{"formula": "Rb2HgO2(110) surface", "sg": "I4/mmm", "case": "11.6 Å thick film", "xc": "PBEsol+D3(BJ)", "ionization potential [eV]": 3.88}
{"formula": "CrHfCN", "sg": "Cm", "case": "neutral N vacancy, 32-atom cell, from the pure elements", "xc": "MACE-MPA-0 (machine-learned potential)", "formation energy E_f [eV]": 1.82}
{"formula": "Tl4InI5", "case": "(010)-oriented slab, around 10 angstroms thick, outermost indium swapped out for silver", "xc": "PBEsol", "E_vac − E_CBM [eV]": 3.23}
{"formula": "Hf2In4Ga", "sg": "P4/mbm", "xc": "PET-OMAD-S (machine-learned potential)", "atomic volume [Å³ per atom]": 21.7}
{"formula": "B6C", "sg": "R-3m", "case": "Zn substituting for B (next to 1 C), 1 in 48", "xc": "AM05", "remark": "doubtful: it includes the strain energy of another functional's geometry", "ΔE_sub [eV]": 3.52}
{"formula": "yttrium tantalate", "sg": "I41md", "xc": "GW (G0W0@PBEsol)", "calculated energy band gap [eV]": 4.88, "lab value": "YTaO4 (phase not stated): optical gap = 5.0 eV (luminescence excitation spectrum)"}
{"formula": "Ni2GaO4", "sg": "I41/amd", "case": "Co_Ni, substituted fraction x = 1/8", "xc": "r2SCAN", "remark": "doubtful", "near-Fermi-level density of states (DOS, window half-width ≈ 0.4 eV) [states/eV per atom]": 0.356, "spin polarisation in the vicinity of the Fermi level [%]": 87.03, "total spin moment m_s of the cell [Bohr magnetons]": 11, "maximum local spin moment [Bohr magnetons]": 1.463}
{"formula": "Sn3Ge2SiN8", "sg": "R3m", "case": "neutral V_Ge (6-fold site), periodic cell with 56 atoms", "xc": "LDA", "remark": "doubtful: the moment doesn't fit the electron count, so bands are partly filled on this k-mesh", "total spin moment m_s of the cell [Bohr magnetons]": 2.307, "maximum local spin moment [Bohr magnetons]": 0.281}
{"formula": "HgZn5Se3Te3", "sg": "P3m1", "case": "neutral Se_Zn (site 3 of 5), periodic cell with 36 atoms", "xc": "r2SCAN", "calculated largest energy gap near the Fermi level [eV]": 0.683, "calculated HOMO-LUMO gap [eV]": 0.683}
{"formula": "triiron aluminide", "case": "(10-10)-oriented slab, film thickness ca. 9 Å, Miller–Bravais indices {10-10} in the hexagonal parent, Ru substitution at the outermost Fe positions", "xc": "MS-B86bl", "magnetization M [μB per atom]": 1.47}
{"formula": "CoNiSi(110) surface", "sg": "Pnma", "case": "8.8 Å thick film", "xc": "r2SCAN+rVV10", "surface formation energy [J/m²]": 2.46}
{"formula": "CsKPtTe2", "sg": "Imm2", "xc": "HSE06", "cell length a [Å]": 4.028, "b lattice parameter [Å]": 8.287, "lattice parameter c [Å]": 10.90, "density [g/cm3]": 5.682, "average nearest-neighbor distance ⟨d_NN⟩ [Å]": 3.059, "average distance between Cs and its 17 nearest neighbours [Å]": 4.184}